First-principles data

r2SCANh gives wurtzite GaAs (space group P63mc) a calculated minimum direct energy gap of 1.50 eV, a density of 5.31 g cm⁻³ and an energy relative to competing phases of 12 meV atom⁻¹. As measured, GaAs (F-43m) has a band gap of 1.42 eV (300 K, bulk) and a density of 5.31 g/cm³ (crystalline).
DFT (r2SCAN) gives gallium vanadate (GaVO4) (space group I-43d, #220) a cell volume per atom of 18.9 Å^3/atom.